Calculated properties

Task: estimate the Ziman's formula (on r2SCAN's electron-phonon coupling, with PBEsol's spin-orbit correction) result for Ta3B2 (P4/mbm).
Answer: (1/ρ)(dρ/dT) of the phonon-limited resistivity at room temperature in r2SCAN with any SOC correction 0.418 % per K